Relaxed structures from a DFT study of a Ge dangling bond (backed by two Ge and one O) near the interface of Al2O3 on Ge(001)

They can include metastable forms and reference structures, such as a clean host or a free molecule. Learned potentials proposed many of the starting structures, and made any amorphous part.

A reaction's end (Al52Ge96H4O90), relaxed in r2SCAN:
242
Lattice="11.3521 0 0 0 11.3521 0 0.9681 0.4424 29.8057" pbc="T T T"
O 8.524 8.743 0.08
Ge 5.022 10.576 0.421
Ge 2.061 1.953 0.52
Ge 4.4 4.227 0.485
Ge 7.48 1.421 0.688
Ge 10.594 4.882 0.731
Ge 1.078 6.54 0.816
Ge 7.461 7.443 0.839
Ge 9.88 9.707 0.878
Ge 3.356 0.321 1.892
Ge 5.98 2.936 1.917
Ge 0.296 3.034 1.913
Ge 3.08 5.739 1.959
Ge 5.83 8.802 1.976
Ge 8.851 5.855 2.104
Ge 0.244 8.473 2.072
Ge 8.775 0.065 2.19
Ge 1.755 10.127 3.218
Ge 4.467 7.259 3.335
Ge 10.283 1.559 3.389
Ge 7.34 4.413 3.37
Ge 4.636 1.601 3.498
Ge 1.758 4.305 3.462
Ge 7.332 10.004 3.54
Ge 10.191 7.235 3.62
Ge 0.363 0.139 4.777
Ge 8.8 2.98 4.784
Ge 5.935 5.858 4.781
Ge 3.08 8.689 4.763
Ge 5.98 0.137 4.906
Ge 3.161 2.948 4.903
Ge 0.314 5.749 4.866
Ge 8.771 8.649 4.968
Ge 1.693 7.248 6.234
Ge 4.515 10.062 6.239
Ge 10.247 10.111 6.247
Ge 1.735 1.524 6.286
Ge 7.411 1.571 6.272
Ge 4.556 4.431 6.254
Ge 10.217 4.366 6.255
Ge 7.351 7.201 6.302
Ge 8.837 0.165 7.684
Ge 0.282 2.958 7.666
Ge 5.971 2.997 7.67
Ge 3.125 5.838 7.658
Ge 8.804 5.78 7.684
Ge 0.264 8.647 7.662
Ge 5.942 8.663 7.662
Ge 3.139 11.46 7.698
Ge 4.557 1.558 9.106
Ge 10.232 1.574 9.112
Ge 1.7 4.4 9.082
Ge 7.399 4.374 9.107
Ge 10.206 7.22 9.115
Ge 4.54 7.253 9.065
Ge 1.684 10.058 9.07
Ge 7.382 10.082 9.078
Ge 5.971 5.838 10.448
Ge 6.011 0.166 10.536
Ge 3.088 2.949 10.513
Ge 8.804 2.96 10.537
Ge 11.651 5.807 10.542
Ge 3.098 8.64 10.452
Ge 8.77 8.653 10.517
Ge 11.657 11.501 10.483
Ge 4.552 4.42 11.82
Ge 4.484 10.085 11.834
Ge 7.336 7.218 11.939
Ge 1.749 7.258 11.938
Ge 10.237 10.097 11.866
Ge 1.663 1.531 11.989
Ge 7.45 1.546 12.03
Ge 10.232 4.349 11.955
Ge 5.949 3.076 13.28
Ge 3.147 5.755 13.298
Ge 8.825 5.817 13.314
Ge 5.8 8.639 13.263
Ge 11.669 8.74 13.271
Ge 3.128 11.45 13.359
Ge 8.99 11.486 13.445
Ge 11.552 2.877 13.461
Ge 7.18 10.211 14.498
Ge 10.354 7.217 14.597
Ge 4.552 1.614 14.665
Ge 1.643 4.426 14.704
Ge 7.465 4.349 14.767
Ge 4.454 7.216 14.792
Ge 1.643 10.139 14.855
Ge 10.142 1.605 15.167
H 9.549 8.208 15.446
Ge 6.348 0.656 15.892
Ge 6.28 6.073 16
Ge 3.012 2.879 16.052
Ge 11.511 5.739 16.137
Ge 2.695 8.344 16.149
Ge 7.974 2.494 16.355
Ge 7.563 9.02 16.509
Ge 0.597 0.394 16.554
O 7.554 7.201 16.68
O 1.512 7.069 16.818
O 1.77 1.879 17.083
H 5.902 11.522 17.264
O 6.39 3.143 17.38
O 3.348 9.199 17.513
O 8.789 9.737 17.494
O 3.57 3.539 17.627
O 5.782 5.837 17.741
O 6.19 8.96 17.778
O 8.71 2.304 18.063
O 11.74 10.884 18.051
Al 5.239 4.195 18.379
Al 0.962 6.69 18.532
Al 1.853 3.106 18.57
Al 6.564 7.294 18.589
Al 4.626 9.15 18.626
O 1.671 5.039 18.843
Al 7.06 2.404 18.966
O 11.43 2.988 19.013
O 5.785 1.267 19.202
Al 8.593 9.421 19.192
O 1.304 8.201 19.274
O 10.735 6.157 19.372
O 8.095 7.692 19.415
Al 11.835 9.715 19.381
Al 9.868 2.184 19.543
O 5.091 7.753 19.6
O 6.624 3.939 19.739
O 4.376 4.761 19.818
O 10.193 9.111 19.885
O 4.461 10.383 19.893
Al 11.232 4.53 20.037
O 7.664 10.604 20.083
O 2.517 2.977 20.225
Al 6.002 11.304 20.226
Al 2.723 4.899 20.343
O 8.096 1.863 20.356
Al 9.86 7.372 20.381
O 10.232 0.647 20.57
O 9.78 3.705 20.687
O 1.393 10.682 20.692
Al 5.631 4.412 21.13
O 3.001 6.54 21.123
Al 3.127 10.476 21.097
O 1.082 4.934 21.306
Al 4.547 7.497 21.295
Al 8.485 0.324 21.402
Al 11.61 0.409 21.648
Al 8.403 3.115 21.602
O 5.69 6.121 21.663
O 8.794 6.952 21.817
O 11.186 7.342 21.764
Al 2.724 2.371 21.875
Al 1.426 6.582 21.94
O 3.48 0.645 22.017
O 3.537 8.99 22.007
O 6.289 11.549 21.991
O 4.578 3.296 22.07
O 6.258 8.495 22.138
O 0.97 1.86 22.323
Al 7.093 6.96 22.292
O 7.272 4.209 22.352
O 8.799 1.676 22.594
O 8.497 10.324 22.7
Al 4.933 0.609 23.074
Al 10.04 7.075 23.086
Al 6.772 9.837 23.153
O 11.275 10.859 23.156
O 2.578 3.227 23.498
O 1.741 6.681 23.607
Al 4.299 3.455 23.817
Al 3.864 9.063 23.768
O 5.126 10.376 23.864
O 7.419 6.429 23.96
Al 9.767 10.235 23.997
Al 0.9 2.673 24.056
Al 7.12 4.57 24.113
O 9.993 8.435 24.194
O 4.836 1.827 24.328
Al 8.863 1.828 24.308
O 10.392 5.763 24.25
O 10.298 2.878 24.444
O 4.457 7.59 24.376
O 5.311 4.769 24.525
O 7.371 2.753 24.597
O 2.594 10.004 24.643
Al 1.051 10.895 24.564
Al 12.144 5.902 24.738
O 7.143 9.102 24.863
O 9.025 11.557 25.011
O 1.321 1.214 25.059
O 0.885 4.216 25.191
Al 9.941 4.384 25.411
Al 4.906 6.334 25.441
Al 7.657 7.448 25.392
O 11.213 10.053 25.587
O 8.162 4.705 25.691
Al 10.725 8.237 25.958
Al 5.175 1.462 26.073
O 12.023 6.959 26.153
O 6.58 11.72 26.201
Al 6.43 9.961 26.302
Al 7.304 3.237 26.355
O 9.055 7.622 26.432
Al 3.246 10.128 26.375
O 3.727 0.559 26.462
O 6.346 6.867 26.476
O 2.775 3.075 26.661
O 3.774 5.862 26.714
Al 2.13 1.422 26.771
O 5.652 2.977 26.837
Al 8.396 11.668 26.756
O 8.512 2.139 26.934
Al 0.924 3.819 26.969
O 2.763 8.486 26.965
O 4.881 9.581 26.962
O 10.462 4.041 27.063
O 1.698 10.951 27.231
Al 2.152 6.812 27.278
O 7.924 9.948 27.345
Al 11.269 10.561 27.448
O 11.944 2.148 27.497
Al 3.484 4.327 27.613
O 9.988 11.732 27.589
O 10.725 8.894 27.668
Al 10.148 2.263 27.782
O 1.79 5.067 27.873
Al 8.994 8.654 27.971
Al 6.403 6.809 28.286
Al 3.886 8.595 28.44
O 6.241 5.171 28.871
O 8.007 7.441 28.91
H 5.542 10.538 28.873
O 2.62 1.345 28.985
O 2.558 7.308 28.977
Al 2.14 11.026 29.004
O 5.258 7.779 29.074
H 10.982 5.063 29.16
O 11.774 10.79 29.311
O 9.622 2.592 29.445
O 3.964 3.759 29.367
O 3.302 9.904 29.458
O 7.325 0.745 29.66

A reaction's end (Al52Ge96H4O90), relaxed in r2SCAN:
242
Lattice="11.3521 0 0 0 11.3521 0 0.9681 0.4424 29.8057" pbc="T T T"
O 8.517 8.753 0.084
Ge 5.012 10.581 0.413
Ge 2.055 1.961 0.52
Ge 4.393 4.236 0.481
Ge 7.473 1.43 0.682
Ge 10.586 4.888 0.724
Ge 1.07 6.548 0.81
Ge 7.455 7.451 0.832
Ge 9.874 9.715 0.875
Ge 3.351 0.327 1.889
Ge 5.972 2.943 1.914
Ge 0.29 3.044 1.908
Ge 3.074 5.749 1.95
Ge 5.822 8.809 1.969
Ge 8.845 5.862 2.099
Ge 0.236 8.48 2.071
Ge 8.769 0.074 2.184
Ge 1.75 10.133 3.215
Ge 4.46 7.267 3.327
Ge 10.277 1.567 3.381
Ge 7.334 4.42 3.366
Ge 4.632 1.605 3.496
Ge 1.753 4.316 3.454
Ge 7.327 10.012 3.532
Ge 10.183 7.24 3.62
Ge 0.357 0.148 4.771
Ge 8.796 2.987 4.778
Ge 5.928 5.867 4.774
Ge 3.077 8.695 4.758
Ge 5.979 0.141 4.904
Ge 3.154 2.958 4.894
Ge 0.312 5.756 4.863
Ge 8.764 8.66 4.965
Ge 4.55 4.44 6.246
Ge 10.212 4.374 6.249
Ge 1.691 7.255 6.231
Ge 4.514 10.066 6.236
Ge 10.245 10.119 6.244
Ge 1.727 1.538 6.278
Ge 7.412 1.576 6.268
Ge 7.338 7.215 6.298
Ge 3.137 0.122 7.68
Ge 8.834 0.167 7.686
Ge 0.273 2.965 7.666
Ge 5.967 3.004 7.655
Ge 3.123 5.846 7.657
Ge 8.801 5.798 7.666
Ge 0.267 8.658 7.658
Ge 5.929 8.668 7.675
Ge 4.558 1.56 9.089
Ge 10.232 1.572 9.118
Ge 1.695 4.41 9.078
Ge 7.397 4.39 9.078
Ge 10.199 7.235 9.102
Ge 4.527 7.252 9.086
Ge 1.695 10.074 9.058
Ge 7.379 10.084 9.085
Ge 5.986 5.837 10.449
Ge 5.999 0.174 10.533
Ge 3.089 2.949 10.494
Ge 8.785 2.975 10.51
Ge 11.639 5.825 10.528
Ge 3.09 8.667 10.466
Ge 8.775 8.658 10.525
Ge 11.668 11.493 10.486
Ge 4.551 4.411 11.801
Ge 10.216 4.359 11.923
Ge 7.342 7.22 11.949
Ge 1.683 7.317 11.937
Ge 4.505 10.08 11.859
Ge 10.226 10.12 11.879
Ge 1.685 1.53 11.98
Ge 7.429 1.575 12.006
Ge 3.186 5.848 13.202
Ge 5.94 3.084 13.298
Ge 8.831 5.807 13.325
Ge 5.867 8.676 13.299
Ge 11.525 2.857 13.407
Ge 11.586 8.746 13.36
Ge 3.099 11.406 13.376
Ge 8.955 11.53 13.402
Ge 1.519 4.607 14.441
Ge 4.739 1.397 14.631
Ge 7.404 10.06 14.583
Ge 10.259 7.221 14.735
Ge 7.46 4.34 14.776
Ge 4.463 7.233 14.76
Ge 1.633 10.115 14.917
Ge 10.13 1.645 15.151
H 2.583 3.659 15.324
Ge 6.517 0.453 15.971
Ge 6.255 6.07 15.982
Ge 8.609 8.542 16.005
Ge 11.564 5.713 16.165
Ge 2.751 8.332 16.179
Ge 3.333 2.481 16.324
Ge 7.931 2.486 16.381
Ge 0.556 0.393 16.562
O 7.449 7.26 16.663
O 1.545 7.056 16.835
O 1.809 1.873 17.139
H 5.926 11.527 17.343
O 6.374 3.134 17.378
O 3.586 9.158 17.448
O 9.095 9.497 17.363
O 3.63 3.505 17.712
O 5.782 5.853 17.719
O 8.702 2.316 18.064
O 11.708 10.961 18.082
O 6.47 9.167 18.207
Al 5.279 4.243 18.427
Al 6.598 7.362 18.539
Al 1.82 3.167 18.601
Al 0.991 6.739 18.571
Al 4.771 9.178 18.685
O 1.71 5.073 18.831
Al 7.048 2.392 18.982
O 11.405 3.051 19
Al 8.353 9.367 18.978
O 5.781 1.246 19.194
O 1.273 8.297 19.22
O 10.753 6.197 19.359
O 8.138 7.573 19.385
Al 11.704 9.752 19.394
Al 9.862 2.213 19.547
O 5.05 7.676 19.571
O 6.609 3.935 19.741
O 4.375 4.782 19.847
O 10.061 9.156 19.832
O 4.446 10.391 19.929
O 7.712 10.645 20.05
Al 11.188 4.576 20.055
O 2.493 3.005 20.243
Al 6.024 11.271 20.214
Al 9.785 7.429 20.331
O 8.098 1.876 20.356
Al 2.717 4.921 20.361
O 10.256 0.689 20.56
O 9.758 3.727 20.697
O 1.353 10.691 20.699
O 2.963 6.566 21.11
Al 3.091 10.471 21.094
Al 5.629 4.42 21.155
O 1.056 4.963 21.301
Al 4.528 7.493 21.267
Al 8.54 11.653 21.357
Al 8.397 3.106 21.618
Al 11.612 0.432 21.657
O 5.659 6.123 21.704
O 11.165 7.388 21.733
O 8.774 6.969 21.819
Al 2.716 2.38 21.885
Al 1.393 6.619 21.933
O 3.443 0.647 22.026
O 3.51 8.987 22.008
O 6.259 11.517 21.989
O 4.568 3.291 22.073
O 6.242 8.511 22.113
O 0.958 1.888 22.332
O 7.253 4.2 22.349
Al 7.074 6.979 22.288
O 8.806 1.659 22.584
O 8.495 10.33 22.686
Al 4.906 0.598 23.066
Al 10.034 7.1 23.061
Al 6.756 9.863 23.119
O 11.261 10.88 23.161
O 2.571 3.243 23.507
O 1.712 6.71 23.599
Al 4.293 3.454 23.822
Al 3.847 9.062 23.763
O 5.107 10.374 23.874
O 7.394 6.434 23.958
Al 9.751 10.242 23.985
Al 0.89 2.686 24.057
Al 7.109 4.579 24.11
O 10.377 5.779 24.236
O 9.991 8.448 24.19
O 4.827 1.822 24.322
Al 8.858 1.826 24.297
O 10.286 2.887 24.44
O 4.438 7.596 24.389
O 5.302 4.768 24.532
O 7.369 2.755 24.589
O 2.581 10.01 24.642
Al 1.04 10.905 24.563
Al 12.125 5.918 24.729
O 7.135 9.113 24.845
O 9.018 11.561 25.011
O 1.31 1.225 25.06
O 0.868 4.232 25.189
Al 9.931 4.396 25.401
Al 4.901 6.338 25.44
Al 7.645 7.461 25.38
O 11.21 10.06 25.592
O 8.152 4.709 25.686
Al 10.717 8.248 25.95
Al 5.168 1.465 26.065
O 12.013 6.968 26.152
O 6.572 11.726 26.195
Al 7.297 3.238 26.345
Al 6.417 9.967 26.281
O 9.044 7.629 26.423
Al 3.239 10.136 26.367
O 3.717 0.568 26.463
O 6.339 6.878 26.475
O 2.762 3.085 26.659
O 3.769 5.871 26.719
Al 2.119 1.43 26.763
O 5.645 2.979 26.831
Al 8.387 11.672 26.751
O 8.5 2.142 26.939
Al 0.911 3.83 26.965
O 2.754 8.497 26.966
O 4.874 9.591 26.966
O 10.448 4.048 27.058
O 1.69 10.96 27.232
Al 2.143 6.822 27.273
O 7.91 9.953 27.337
Al 11.26 10.566 27.443
O 11.935 2.159 27.498
Al 3.47 4.336 27.61
O 9.979 11.737 27.591
O 10.712 8.9 27.667
Al 10.138 2.27 27.776
O 1.779 5.076 27.874
Al 8.98 8.659 27.955
Al 6.395 6.818 28.281
Al 3.882 8.607 28.435
O 6.24 5.18 28.874
O 8.001 7.45 28.907
H 5.537 10.542 28.864
O 2.612 1.353 28.991
O 2.549 7.319 28.974
Al 2.134 11.032 29
O 5.249 7.783 29.076
H 10.968 5.063 29.158
O 11.769 10.793 29.311
O 9.617 2.602 29.445
O 3.957 3.767 29.367
O 3.296 9.911 29.462
O 7.316 0.752 29.661

A reaction's end (Al52Ge96H4O90), relaxed in r2SCAN:
242
Lattice="11.3521 0 0 0 11.3521 0 0.9681 0.4424 29.8057" pbc="T T T"
O 8.519 8.75 0.085
Ge 5.015 10.576 0.413
Ge 2.06 1.959 0.52
Ge 4.397 4.233 0.481
Ge 7.478 1.426 0.683
Ge 10.59 4.882 0.721
Ge 1.073 6.543 0.809
Ge 7.457 7.446 0.829
Ge 9.877 9.711 0.874
Ge 3.354 0.322 1.888
Ge 5.974 2.937 1.914
Ge 0.293 3.038 1.908
Ge 3.076 5.742 1.952
Ge 5.824 8.802 1.968
Ge 8.844 5.854 2.094
Ge 0.238 8.474 2.071
Ge 8.771 0.067 2.185
Ge 1.754 10.127 3.215
Ge 4.463 7.26 3.328
Ge 10.281 1.56 3.381
Ge 7.336 4.413 3.365
Ge 4.634 1.598 3.495
Ge 1.756 4.307 3.457
Ge 7.328 10.004 3.532
Ge 10.182 7.231 3.613
Ge 0.36 0.142 4.771
Ge 8.797 2.979 4.777
Ge 5.929 5.858 4.775
Ge 3.08 8.688 4.758
Ge 5.978 0.132 4.902
Ge 3.157 2.946 4.897
Ge 0.308 5.747 4.857
Ge 8.765 8.648 4.962
Ge 4.552 4.43 6.247
Ge 10.214 4.364 6.247
Ge 1.686 7.246 6.223
Ge 4.515 10.059 6.239
Ge 10.249 10.106 6.238
Ge 1.731 1.526 6.284
Ge 7.412 1.565 6.264
Ge 7.339 7.205 6.298
Ge 3.11 5.834 7.646
Ge 8.835 0.151 7.675
Ge 0.276 2.959 7.667
Ge 5.968 2.989 7.657
Ge 8.801 5.785 7.666
Ge 0.273 8.651 7.658
Ge 5.932 8.658 7.674
Ge 3.135 11.457 7.691
Ge 4.555 1.551 9.094
Ge 10.238 1.55 9.102
Ge 1.696 4.401 9.087
Ge 7.402 4.372 9.08
Ge 4.505 7.248 9.066
Ge 10.205 7.223 9.096
Ge 1.695 10.054 9.078
Ge 7.383 10.076 9.085
Ge 5.936 5.805 10.41
Ge 6.004 0.164 10.531
Ge 3.082 2.934 10.505
Ge 8.795 2.94 10.501
Ge 11.65 5.835 10.537
Ge 3.09 8.643 10.49
Ge 8.791 8.648 10.519
Ge 11.667 11.488 10.492
Ge 4.536 4.399 11.815
Ge 10.28 4.294 11.903
Ge 7.273 7.23 11.872
Ge 4.506 10.083 11.861
Ge 10.223 10.12 11.89
Ge 1.678 1.517 12.002
Ge 7.431 1.563 12.006
Ge 1.707 7.281 11.986
Ge 8.584 5.553 13.115
Ge 5.914 3.036 13.29
Ge 3.155 5.766 13.271
Ge 5.851 8.665 13.3
Ge 11.68 8.833 13.354
Ge 3.162 11.453 13.387
Ge 8.941 11.52 13.413
Ge 11.576 2.87 13.473
H 9.477 6.766 13.84
Ge 7.348 10.088 14.585
Ge 4.639 1.517 14.736
Ge 1.719 4.399 14.679
Ge 7.396 4.284 14.829
Ge 4.46 7.214 14.753
Ge 1.704 10.174 14.938
Ge 10.483 7.461 14.959
Ge 10.138 1.613 15.145
Ge 6.431 0.483 15.978
Ge 6.272 6.099 15.982
Ge 8.578 8.626 16.037
Ge 3.076 2.849 16.065
Ge 11.605 5.647 16.205
Ge 2.767 8.329 16.189
Ge 7.958 2.425 16.384
Ge 0.596 0.448 16.57
O 7.517 7.245 16.643
O 1.558 7.049 16.854
O 1.777 1.921 17.078
O 6.398 3.14 17.369
O 9.072 9.575 17.39
H 5.924 11.504 17.369
O 3.601 9.143 17.462
O 3.587 3.568 17.622
O 5.801 5.865 17.713
O 8.716 2.303 18.066
O 11.728 10.996 18.081
O 6.48 9.142 18.194
Al 5.256 4.231 18.383
Al 1.853 3.149 18.572
Al 0.996 6.758 18.59
Al 6.603 7.349 18.567
Al 4.787 9.178 18.692
O 1.686 5.079 18.846
Al 7.059 2.416 18.984
O 11.427 3.04 18.994
Al 8.349 9.378 19
O 5.781 1.286 19.221
O 1.272 8.325 19.213
O 10.762 6.21 19.369
O 8.148 7.579 19.394
Al 11.704 9.781 19.389
Al 9.882 2.214 19.544
O 5.061 7.679 19.586
O 6.619 3.964 19.721
O 4.374 4.775 19.819
O 10.065 9.167 19.837
O 4.46 10.398 19.93
Al 11.222 4.575 20.036
O 7.698 10.656 20.058
O 2.509 2.998 20.225
Al 6.019 11.304 20.227
Al 9.798 7.437 20.339
O 8.11 1.89 20.358
Al 2.722 4.916 20.353
O 10.262 0.686 20.559
O 9.784 3.732 20.687
O 1.36 10.701 20.701
Al 5.632 4.424 21.13
O 2.971 6.563 21.107
Al 3.097 10.475 21.091
O 1.071 4.953 21.309
Al 4.534 7.495 21.277
Al 8.544 11.664 21.357
Al 8.423 3.119 21.615
Al 11.617 0.437 21.659
O 5.666 6.121 21.698
O 11.18 7.387 21.741
O 8.783 6.979 21.825
Al 2.722 2.384 21.875
Al 1.405 6.607 21.941
O 3.449 0.65 22.025
O 3.514 8.991 22.008
O 6.262 11.526 22.003
O 4.574 3.304 22.062
O 6.244 8.508 22.119
O 0.964 1.893 22.329
O 7.273 4.208 22.345
Al 7.081 6.976 22.288
O 8.823 1.667 22.583
O 8.498 10.336 22.685
Al 4.905 0.599 23.074
Al 10.044 7.103 23.065
Al 6.759 9.867 23.119
O 11.265 10.884 23.162
O 2.579 3.245 23.5
O 1.729 6.703 23.605
Al 4.301 3.461 23.81
Al 3.85 9.063 23.763
O 5.109 10.375 23.879
O 7.398 6.436 23.959
Al 9.753 10.246 23.983
Al 0.899 2.69 24.054
Al 7.117 4.58 24.105
O 10.386 5.782 24.241
O 9.998 8.452 24.191
O 4.83 1.83 24.321
Al 8.865 1.83 24.295
O 10.293 2.891 24.443
O 4.443 7.596 24.387
O 5.31 4.77 24.528
O 7.373 2.756 24.588
O 2.583 10.01 24.644
Al 1.044 10.907 24.563
Al 12.134 5.918 24.733
O 7.14 9.117 24.846
O 9.022 11.565 25.011
O 1.316 1.227 25.059
O 0.878 4.232 25.19
Al 9.936 4.399 25.403
Al 4.907 6.338 25.437
Al 7.649 7.464 25.379
O 11.216 10.063 25.594
O 8.157 4.711 25.685
Al 10.722 8.251 25.951
Al 5.17 1.471 26.064
O 12.019 6.971 26.154
O 6.574 11.731 26.196
Al 7.3 3.241 26.344
Al 6.42 9.971 26.28
O 9.049 7.632 26.422
Al 3.244 10.136 26.367
O 3.722 0.569 26.46
O 6.343 6.88 26.474
O 2.767 3.083 26.661
O 3.775 5.87 26.718
Al 2.123 1.43 26.762
O 5.647 2.985 26.831
Al 8.39 11.676 26.75
O 8.502 2.146 26.943
Al 0.918 3.83 26.966
O 2.76 8.498 26.968
O 4.879 9.593 26.969
O 10.455 4.05 27.06
O 1.695 10.961 27.234
Al 2.15 6.822 27.273
O 7.913 9.956 27.337
Al 11.264 10.569 27.443
O 11.939 2.158 27.499
Al 3.48 4.334 27.607
O 9.982 11.739 27.591
O 10.715 8.902 27.668
Al 10.142 2.272 27.777
O 1.788 5.075 27.874
Al 8.983 8.661 27.953
Al 6.397 6.819 28.28
Al 3.887 8.608 28.437
O 6.243 5.181 28.875
O 8.003 7.45 28.904
H 5.541 10.54 28.863
O 2.617 1.351 28.992
O 2.555 7.318 28.976
Al 2.138 11.031 29.001
O 5.253 7.784 29.079
H 10.973 5.056 29.155
O 11.772 10.793 29.312
O 9.622 2.599 29.447
O 3.962 3.764 29.368
O 3.3 9.911 29.465
O 7.32 0.748 29.662
